Calculated properties

| Crystal | System | Functional | Remark | Result |
|---|---|---|---|---|
| unimolecular decomposition of RhCl2(g) to RhCl(g) and Cl(g) | - | r²SCAN-D4//ωB97X-D3(BJ) | not checked against measurements | bond dissociation energy D_0 3.48 eV |
| gas-phase reaction WF4(OH)⁻ → WF3(OH)⁻ + F | - | ωB97M-V//ωB97X-D3(BJ) | not checked against measurements; a ground state's spin is unsure | 0 K dissociation energy 5.17 eV |
| excess Ti atom in non-crystalline W4N | relaxed from the largest voids, site-averaged | r2SCAN | not checked against measurements; a learned potential made the glass; the glass settled further at some sites | solution energy relative to bulk Ti -0.28 eV |
| N(CH3)2* → CH3NCH2* + H* on the N-terminated ε-TaN(10-11) surface | - | r²SCAN+rVV10//rev-vdW-DF2 | not checked against measurements | ΔrE for separately adsorbed species -1.27 eV |
| the Co adatom on Si-terminated fluorite CoSi2(111) | ideal cut, lowest-energy termination | r²SCAN + transition-state theory with r²SCAN vibrations | this method missed its lab check on pure metals' adatoms; the vibrations may not be converged with the k-points; a lower form of the defect may exist; the vibrations' electronic state is unsure; this ideal face wouldn't be stable in equilibrium | log10 of the defect diffusivity in cm²/s at 300 °C -15.6; log10 of the surface-layer thickness–diffusivity product for mass transport (δD, cm^3 s^-1), 100 °C, at exact stoichiometry -38.5; log10 of the surface-layer thickness–diffusivity product for mass transport (δD, cm^3 s^-1), 300 °C, at exact stoichiometry -29.0; log10 of the surface-layer thickness–diffusivity product for mass transport (δD, cm^3 s^-1), 400 °C, at exact stoichiometry -26.4 |
| gas-phase reaction RhCl(cod) → Rh(cod) + Cl | cod: 1,5-cyclooctadiene | a collision-limit estimate on PBE0-D3(BJ) | not checked against measurements | log10 of the upper-bound first-order rate constant (s⁻¹) in the high-pressure limit at 200 °C -26.9; log10 of the upper-bound first-order rate constant (s⁻¹) in the high-pressure limit at 300 °C -19.2; log10 of the upper-bound first-order rate constant (s⁻¹) in the high-pressure limit at 400 °C -13.8 |
| HfO2 in space group Pca2₁ (No. 29) | εxx = εyy = +1% referred to the polar phase's (101) plane, this phase's own lowest-energy orientation | LDA | not checked against measurements | shortest lattice parameter of the pseudocubic cell 4.990 Å; pseudocubic lattice parameter bpc, with apc ≤ bpc ≤ cpc 5.027 Å; largest pseudocubic lattice parameter 5.201 Å |
| Co(acac)3 on clean Cu(111) | not dissociated, surface concentration 0.67E14 cm-2 | rev-vdW-DF2 | partly dissociated, with a bond stretched by over 18% | minimum Co-Cu distance between adsorbate Co and surface Cu 2.57 Å |